| Crystal | Space group | Case | Theory | Remark | Result | observed |
|---|---|---|---|---|---|---|
| Sc2PtAl4Si2 | I4/mmm | - | PBEsol | - | density of states within about 0.2 eV of the Fermi level 0.393 states/eV per atom | - |
| ordered Nb3In0.5Ga0.5 | Pm-3 | - | optB88-vdW | doubtful: the cell's symmetry or starting geometry may have kept it from a lower structure | density of states within about 0.2 eV of the Fermi level 1.460 states/eV per atom | - |
| CrMo2SiN2 | P4mm | - | r²SCAN | - | density of states within about 0.2 eV of the Fermi level 0.461 states/eV per atom | - |
| HfVS2Se2 | P-3m1 | - | r2SCAN+rVV10 | - | density of states within about 0.2 eV of the Fermi level 0.276 states/eV per atom; spin polarisation near the Fermi level 84.24 %; shear modulus (Hill average) 16.75 GPa; Young's modulus (Hill average) 43.58 GPa; elastic constant C11 93.44 GPa; elastic constant C12 63.22 GPa | - |
| NiCo6Ge | P-6m2 | (0001) plane strained biaxially by -1.5% | HSE06 | doubtful: the run may have ended in a false, metastable or unconverged electronic or spin state | density of states within about 0.2 eV of the Fermi level 0.312 states/eV per atom; spin polarisation near the Fermi level -24.56 %; largest spin moment on one atom 1.990 μB | - |
| Ir4MgZnHf2 | I4/mmm | - | LDA | - | density of states within about 0.2 eV of the Fermi level 0.161 states/eV per atom | - |
| CoNi2Ge4 | C2/m | - | r²SCAN | - | density of states within about 0.2 eV of the Fermi level 0.347 states/eV per atom | - |
| Cu4In3 | I4/mmm | - | LDA | doubtful | density of states within about 0.2 eV of the Fermi level 0.324 states/eV per atom | - |
| LaPt2SbAs | P4/nmm | - | TASK | - | density of states within about 0.2 eV of the Fermi level 0.277 states/eV per atom | - |
| YIn2Ga2P5 | Immm | - | r²SCAN | - | density of states within about 0.2 eV of the Fermi level 0.436 states/eV per atom | - |
| 1T-vanadium diselenide | - | under 1 GPa pressure | AM05+SOC | - | density of states within about 0.2 eV of the Fermi level 0.614 states/eV per atom; largest spin moment on one atom 0.666 μB; largest orbital moment on one atom, in size 0.007 μB | - |
| Ag3Cu3Sn2 | Pmmm | - | WC | - | density of states within about 0.2 eV of the Fermi level 0.276 states/eV per atom | - |
| Mg3GaSn4 | Pmmm | -1% biaxial strain in the (001) plane | PBEsol | - | density of states within about 0.2 eV of the Fermi level 0.434 states/eV per atom; energy relative to the unstrained cell 1.548 meV/atom; mean in-plane stress, positive in tension -0.756 GPa | - |
| InAlO3 | Pm-3m | - | HSE06 | doubtful | density of states within about 0.2 eV of the Fermi level 0.126 states/eV per atom | - |
| Ta2IrAl5 | C2/m | - | r²SCAN | - | density of states within about 0.2 eV of the Fermi level 0.482 states/eV per atom | - |
| Mg7Tl | P-6m2 | - | PBEsol | - | density of states within about 0.2 eV of the Fermi level 0.408 states/eV per atom | - |
| Ta5Mo2 | C2/m | - | r²SCAN | - | density of states within about 0.2 eV of the Fermi level 0.846 states/eV per atom; shear modulus (Hill average) 80.37 GPa; Young's modulus (Hill average) 214.9 GPa; Poisson's ratio (Hill average) 0.337; longitudinal speed of sound in a polycrystal 4.657 km/s; transverse speed of sound in a polycrystal 2.310 km/s | - |
| Fe5Ge | P-3m1 | - | LDA | - | density of states within about 0.2 eV of the Fermi level 0.820 states/eV per atom; spin polarisation near the Fermi level -22.09 %; largest spin moment on one atom 2.337 μB | - |
| MgCu8 | I4/mmm | - | HSE06 | - | density of states within about 0.2 eV of the Fermi level 0.241 states/eV per atom | - |
| Ta3WCN2 | Imm2 | - | PBEsol | - | density of states within about 0.2 eV of the Fermi level 0.315 states/eV per atom | - |
| MgSc2Rh | P4/mmm | keeping the MgSc2Co lattice | HSEsol | - | density of states within about 0.2 eV of the Fermi level 0.443 states/eV per atom | - |
| Ir3Se2Te4 | C2/m | -1.5% uniaxial strain along [100] | r²SCAN | - | density of states within about 0.2 eV of the Fermi level 0.176 states/eV per atom; energy relative to the unstrained cell 2.885 meV/atom; uniaxial stress, positive in tension -2.691 GPa | - |
| VClBr3 | Pmn21 | under 1.5 GPa pressure | LDA | - | density of states within about 0.2 eV of the Fermi level 0.895 states/eV per atom; spin polarisation near the Fermi level 100 %; largest spin moment on one atom 1.045 μB | - |
| Pd2Sn3 | P-3m1 | keeping the Pd2In3 lattice | PBEsol | - | density of states within about 0.2 eV of the Fermi level 0.451 states/eV per atom | - |
| Mn3Ga | Pmm2 | under 4 GPa pressure | r²SCAN | - | density of states within about 0.2 eV of the Fermi level 0.698 states/eV per atom; mean Fermi velocity 3.198 10⁵ m/s; spin polarisation near the Fermi level -41.64 %; largest spin moment on one atom 3.573 μB; enthalpy relative to the P63/mmc structure 80.35 meV/atom | Mn3Ga (D0_22, I4/mmm) at ambient pressure: ordered moment 3.29 μB (for Mn, 2b site, total magnitude, tilted 21 deg from c-axis, neutron diffraction) |
| Co8NiAg | P3m1 | (11-20) plane strained biaxially by +3% | PBEsol | doubtful | density of states within about 0.2 eV of the Fermi level 0.850 states/eV per atom; spin polarisation near the Fermi level -63.24 % | - |
| PdAgZnTl | F-43m | - | PBEsol | - | density of states within about 0.2 eV of the Fermi level 0.354 states/eV per atom; mean Fermi velocity 9.537 10⁵ m/s; shear modulus (Hill average) 7.48 GPa; Young's modulus (Hill average) 21.95 GPa; elastic constant C11 112.5 GPa; elastic constant C12 110.1 GPa | - |
| AgHg5Cu | Imm2 | on the lattice of AgAu5Cu | HISS | - | density of states within about 0.2 eV of the Fermi level 0.204 states/eV per atom | - |
| CsDyS2 | R-3m | keeping the CsLuS2 lattice | HSE06 | - | density of states within about 0.2 eV of the Fermi level 0.705 states/eV per atom; spin polarisation near the Fermi level -100 %; largest spin moment on one atom 4.912 μB | - |
| PbGe3C2 | P3m1 | - | PBEsol | - | density of states within about 0.2 eV of the Fermi level 0.170 states/eV per atom | - |
| La3Ru2Ge3 | C2/m | on the lattice of La3Ru2Sn3 | r²SCAN | - | density of states within about 0.2 eV of the Fermi level 0.395 states/eV per atom; shear modulus (Hill average) 26.38 GPa; Young's modulus (Hill average) 65.50 GPa; Poisson's ratio (Hill average) 0.241; longitudinal speed of sound in a polycrystal 3.409 km/s; transverse speed of sound in a polycrystal 1.990 km/s | - |
| CoPdNi2Si4 | Pm | (001) plane strained biaxially by -3% | LAK | - | density of states within about 0.2 eV of the Fermi level 0.253 states/eV per atom | - |